formula & system & theory & remark & lower limit of log10 of the uptake rate on Cu(111) over that on SiOCH (150 °C) & upper limit of log10 of the uptake rate on Cu(111) over that on SiOCH (150 °C) \\
\hline
bare Cu(111) versus methylated amorphous SiO2 (a model of SiOCH), with 2.8 Si-CH3 and 1.4 OH per nm² & initial uptake of bis(ethylcyclopentadienyl)ruthenium after the inhibitor methanethiol (100 Pa; a layer with a one-molecule gap in each cell wherever it stays), precursor at 10 Pa & transition-state theory on optB88-vdW//r²SCAN+rVV10 (no better than guessing on published processes) & r2SCAN+rVV10 missed its lab check on sticking probabilities; first steps on ideal surfaces, not a film's selectivity; one patch of a glass that a learned potential made; the limits are for a further step that takes 1 s or no time; the slab may have a lower form; this approach missed its lab check on selectivity & -2.1 & 1.6 \\